Simulation summary

Formula & Symmetry & Theory & Direct absorption onset at α = 1 μm⁻¹ [eV] & Calculated optical absorption onset relative to E_g [eV] & Direct absorption onset at α = 10 μm⁻¹ [eV] & Linear absorption coefficient (direct transitions, 589 nm) [per μm] & Maximum theoretical PV efficiency for a 0.5-micrometer-thick absorber (direct absorption only) [%] \\
\hline
C₉H₂₀N₂O₄ & Cmc2₁, No. 36 & r2SCAN+rVV10 shifted to the HSE06 gap & 6.20 & 0.55 & 7.01 & 0.00 & 0.0 \\
CaIn2F8 & C2/m & r2SCAN shifted to the HSE06 gap & 6.30 & 0.25 & 7.20 & 0.00 & 0.0 \\